RhCo4 (space group #87), external pressure of 16 GPa | PBEsol+SOC | magnetic moment 1.31 μ_B/atom
Zr2BiKO6 (space group #146) | DFT-PBEsol | E_f -2.69 eV per atom
ZnAg2FeO4 (space group #10), ferromagnetic alignment | AM05 | cell volume per atom 11.6 Å³ per atom
Sn2MoS4Se2 (space group #12), +2% biaxial strain in (001), no Poisson relaxation | r2SCAN+rVV10 | mean nearest-neighbor separation 2.552 Å | minimum first-shell coordination distance d_min of Se 2.619 Å | longest Se–neighbour distance in the first coordination sphere 2.699 Å
divanadium nitride (space group #141) | PBEsol+SOC | cell volume per atom 10.4 Å³ per atom
Nb3TaP4 (space group #11), external pressure of 3 GPa | DFT-PBEsol | cell volume per atom 15.7 Å³ per atom
MoZn2O4 (space group #15), [010] axis strained uniaxially by -1.2% | DFT-PBEsol | harmonic average of the effective mass of holes over crystal directions 0.307 mₑ | strain energy per atom 0.514 meV atom⁻¹ | uniaxial normal stress (compression negative) -0.889 GPa
PtNb (space group #129) | DFT-PBEsol | calculated energy band gap 0.00 eV [experimental value: PtNb (phase not stated): band gap = 0 eV (a metal, no gap)]